First-principles data

B11 ZrAg (P4/nmm), r2SCAN structure by r2SCAN + spin-orbit coupling => average carrier speed at the Fermi level 5.47 ×10⁵ m/s
amorphous Ga-Zn oxide (Ga:Zn = 5:1), Ga atom (with a share of the trapped electrons; neighbours O at 1.90, 1.95 and 2.02 Å; nearest metal Ga at 2.48 Å; 2.84 Å from the defect) at interstitial H (charge -1; as a hydroxyl; nearest metals Ga at 2.5 Å, Ga at 2.6 Å, Ga at 2.6 Å, Ga at 2.7 Å and Ga at 2.8 Å) by HSE06 ΔSCF on r2SCAN geometries (remark: not checked against measurements; a learned potential made the glass; metals trap two of the electrons, and in HSE06 such forms are almost never as stable as charge +1; without the cell's charged background, about 0.2 eV higher per unit of positive charge) => Ga 2p core-level binding energy shift relative to the Ga average in the defect-free film -0.63 eV
gas-phase dissociative ionization e⁻ + SnMe3(CH2Ph) → SnMe3 + CH2Ph⁺ + 2 e⁻ by PBE0-D3(BJ)//ωB97X-D3(BJ) (remark: not checked against measurements) => thermodynamic energy threshold E_thr at 0 K 9.70 eV
perovskite-structured SrSnO3, (001) film at -3% biaxial strain, space group I4/mcm, pseudocubic axes a ≤ b by PBEsol (remark: not checked against measurements; its symmetry isn't settled) => unit-cell edge length a 3.923 Å, cell length b 3.923 Å, c-axis lattice constant 4.180 Å, V_cell/Z 64.33 Å³, mean octahedron–anion–octahedron bond angle 161.1 degrees